compound	system	theory	remark	result
short-circuited Ru(0001)/Pca2_1-ZrO$_2$(111)/Ru(0001) heterostructure	6 cation planes thick, hcp Ru strained to fit the film, abrupt single-domain model, polarization counted from cubic fluorite, with 1/2 O removed and 1/2 N added for each outermost cation at its top interface, polarized toward the top interface	LDA on r2SCAN+rVV10 geometries	the same calculation in HSE06 missed its lab check	electron barrier (interface that the polarization points away from) 1.30 eV; electron barrier (interface that the polarization points toward) 1.19 eV; hole barrier (interface that the polarization points away from) 2.48 eV; hole barrier (interface that the polarization points toward) 2.59 eV
short-circuited TiN(111)/HfO$_2$(001)/TiN(111) capacitor with a polar Pca2_1 film and Ti-terminated electrodes	8 cation planes thick, rock-salt TiN strained to fit the film, abrupt single-domain model, polarization counted from cubic fluorite, with 1/2 F added for each outermost cation at its top interface, polarized toward the top interface	RPBE on r2SCAN+rVV10 geometries	the same calculation in HSE06 missed its lab check	electron barrier (interface that the polarization points away from) 0.99 eV; electron barrier (interface that the polarization points toward) 0.74 eV; hole barrier (interface that the polarization points away from) 3.56 eV; hole barrier (interface that the polarization points toward) 3.81 eV
IrAl(110)/Pca2_1-ZrO$_2$(001)/IrAl(110) heterostructure under short-circuit boundary conditions	8-cation-layer monodomain film, abrupt interfaces, CsCl-type IrAl electrodes strained to match, cubic fluorite as the polarization reference	PBEsol with a finer k-mesh on r2SCAN+rVV10 geometries	the same calculation in HSE06 missed its lab check	electron barrier (interface that the polarization points toward) 1.87 eV
Ta-terminated TaN(111) / Hf$_{0.5}$Zr$_{0.5}$O$_2$ (001) (monoclinic, space group P21/c) / Ta-terminated TaN(111) capacitor with shorted electrodes	8 cation planes thick, ordered alloy, clamped to the polar phase's lattice, twofold axis a along the polar phase's long axis, rock-salt TaN strained to fit the film, abrupt single-domain model	PBEsol on r2SCAN+rVV10 geometries	the same calculation in HSE06 missed its lab check; a band edge may be pinned at the Fermi level	electron barrier (mean of both interfaces) 0.28 eV; hole barrier (mean of both interfaces) 3.51 eV